Q: What does r2SCAN give for Rh in dilute solid solution in CoNi<sub>3</sub>Si<sub>8</sub> (Pm-3m)?
A: The dilute heat of solution of Rh is -1.76 eV, the rhodium solution energy E<sub>sol</sub> at saturation is -0.04 eV and the ΔV per Rh atom is 8.4 Å^3.

Q: What does r2SCAN give for a Lu<sub>17</sub>Al<sub>6</sub>VO<sub>36</sub>(001) slab (P1)?
A: The E<sub>surf</sub> is 1.51 J/m2.